Calculated properties

1. Be2ZnCdSe4 (space group Pc): DFT-LDA (remark: doubtful: it includes the strain energy of another functional's geometry) energy of mixing ΔE_mix (reference states: BeZnSe₂ and BeCdSe₂, both in space group Pna21) 5.431 meV/atom